DFT results

## B impurity at the bcc Mo Σ5 (210)[001] symmetric tilt GB, 1.13 solute atoms per nm²
r2SCAN results
remark: this method missed its lab check
most negative segregation energy among the sites, from the most stable site in bulk Mo (negative = attractive): -3.21 eV